DFT results

formula & symmetry & method & lowest optical phonon at the zone centre (negative if imaginary) [cm⁻¹] \\
\hline
Cd$_4$FeOSe$_4$ & I$\bar{4}$, #82 & PBEsol & 43.55 \\
strontium lead telluride (SrPb$_2$Te$_3$) & P$\bar{3}$m1, #164 & SOGGA & 47.60 \\
intermetallic NiCu$_3$Al$_6$ & P3m1, #156 & PET-OMat-S (machine-learned potential) & 82.85 \\
In$_2$Ga$_3$P$_2$Sb$_3$ & Cm, #8 & PET-OMat-S+D3(BJ) (machine-learned potential) & 37.56 \\
scandium bismuth selenide (ScBiSe) & P4/nmm, #129 & PBEsol & 37.12 \\
Sc$_3$Sb$_2$S & P$\bar{3}$m1, #164 & PBEsol & 99.72 \\
YPd2Si & P63/mmc & PET-MAD-S 1.6 (machine-learned potential) & 78.45 \\
intermetallic Mo$_2$IrCo & P4/mmm, #123 & PET-OMat-S (machine-learned potential) & 117.8 \\
Co2Cu5 & I4/mmm & PBEsol & 83.86 \\
BaSr3Sb2O & I4mm & PBEsol & 58.28 \\
intermetallic FeCoPd$_2$ & I4/mmm, #139 & EAM (force field) & 131.2 \\
SrPtAuAl5 & Imm2 & PBEsol & 78.01 \\
hafnium zirconium titanium sulfide (HfZrTi$_2$S$_8$) & C2/m, #12 & MACE-MPA-0+D3(BJ) (machine-learned potential) & 50.32 \\
intermetallic VPd$_2$Au & R3m, #160 & MACE-MPA-0 (machine-learned potential) & 37.78 \\
SrAg2InGa & Imm2 & PBEsol & 55.86 \\
intermetallic RhCo$_2$Ni$_2$Al$_5$ & P4/mmm, #123 & MACE-MPA-0 (machine-learned potential) & 87.04 \\